Calculated properties

## PbSnS2 [Amm2, No. 38]
r²SCAN+rVV10 results
heat of formation: -0.63 eV atom⁻¹

## W3C2 [Cmcm, No. 63]
rev-vdW-DF2 results
remark: doubtful: it includes the strain energy of another functional's geometry
heat of formation: 0.07 eV atom⁻¹

## Cd2AlNS2 [Cmc21, No. 36]
HSE results
heat of formation: -0.77 eV atom⁻¹

## CaCo2Sn2 [I4/mmm, No. 139]
GGA-PBEsol results
heat of formation: -0.21 eV atom⁻¹

## AuAg2Sb4 [C2/m]
HSE results
heat of formation: 0.07 eV atom⁻¹

## ZrIr2SiGe [I4mm, No. 107]
GGA-PBEsol results
heat of formation: -0.76 eV atom⁻¹

## Li3AuZn [C2/c, No. 15]
HSE results
heat of formation: -0.33 eV atom⁻¹

## MgSc4Co5 [P4/mmm]
GGA-PBEsol results
heat of formation: -0.25 eV atom⁻¹

## Zr3S3Se2Te [P3m1]
HSE06+D3(BJ) results
remark: doubtful: it includes the strain energy of another functional's geometry
heat of formation: -1.59 eV atom⁻¹

## PbAs [P63/mmc, No. 194]
r²SCAN results
remark: doubtful: it includes the strain energy of another functional's geometry
heat of formation: 0.02 eV atom⁻¹

## Pb4Hf3O10 [I4/mmm, No. 139]
LAK results
remark: doubtful: it includes the strain energy of another functional's geometry
heat of formation: -2.68 eV atom⁻¹

## ZrCu2Ga [P63/mmc, No. 194]
r²SCAN-L results
remark: doubtful: it includes the strain energy of another functional's geometry
heat of formation: -0.33 eV atom⁻¹

## ZrRuSi [Pnma]
r²SCAN results
heat of formation: -0.99 eV atom⁻¹

## TlBiTe [Pnma, No. 62]
GGA-PBEsol results
heat of formation: -0.08 eV atom⁻¹

## Y3MoO6 [R-3, No. 148]
TM results
remark: doubtful: it includes the strain energy of another functional's geometry
heat of formation: -3.05 eV atom⁻¹

## K2SnHfSe4 [P-1]
GGA-PBEsol results
heat of formation: -0.98 eV atom⁻¹

## La3Pd2O7 [I4/mmm, No. 139]
GGA-PBEsol results
heat of formation: -2.20 eV atom⁻¹

## Sc2OsAu [P4/mmm, No. 123]
r²SCAN results
heat of formation: -0.75 eV atom⁻¹

## TiHfCN [R3m, No. 160]
GGA-PBEsol results
heat of formation: -1.43 eV atom⁻¹

## PbCd5S4Se2 [P3m1, No. 156]
GGA-PBEsol results
heat of formation: -0.55 eV atom⁻¹

## PdCu3Au3In5 [P3m1, No. 156]
PET-OMat-S (machine-learned potential) results
heat of formation: -0.07 eV atom⁻¹

## PdTaNbTe6 [Cm]
rVV10 results
heat of formation: -0.30 eV atom⁻¹

## W6SnPb [Pm-3]
GGA-PBEsol results
heat of formation: 0.53 eV atom⁻¹

## Cu5AuAgIn5 [Cm]
SevenNet-l3i5 (machine-learned potential) results
heat of formation: -0.01 eV atom⁻¹